formula & space group & method & result \\
\hline
CdK$_2$Sn & #63 & r²SCAN & powder SHG coefficient 0.00 pm/V; largest nonlinear optical coefficient d with fundamental and second harmonic polarised in the same direction 0.00 pm/V \\
huntite-type Al$_3$B$_4$O$_{12}$Tb & - & r²SCAN & powder SHG coefficient 1.28 pm/V; largest nonlinear optical coefficient d with fundamental and second harmonic polarised in the same direction 1.85 pm/V; Miller's delta 0.140 pm/V \\
Mo$_2$O$_7$Zn & #4 & r²SCAN & powder SHG coefficient 1.40 pm/V; largest nonlinear optical coefficient d with fundamental and second harmonic polarised in the same direction 2.72 pm/V; Miller's delta 0.083 pm/V \\
LaY3(BO3)4 & R32 & r²SCAN & powder SHG coefficient 1.67 pm/V; largest nonlinear optical coefficient d with fundamental and second harmonic polarised in the same direction 2.42 pm/V; Miller's delta 0.161 pm/V \\